SiO2 (amorphous, surface OH: 4.1 nm⁻²), band of the C-C stretch of CH bonded to two C and Hf (the higher in wavenumber of 2 such; 2 modes per cell) at the reacting site before the step O-H* + O-Hf(C5H5)(NMe2)2* → (O)2Hf(C5H5)(NMe2)* + HNMe2 (earlier: HfCp(NMe2)3 binds at O-H and loses NMe2 as HNMe2), 1.5 nm² cell | r2SCAN+rVV10 (remark: such values missed their lab check in r2SCAN+rVV10; one small patch, and a learned potential made the glass) | ω_harm (lowest mode of the band): 1389 cm-1 | maximum harmonic wavenumber among the band's modes: 1395 cm-1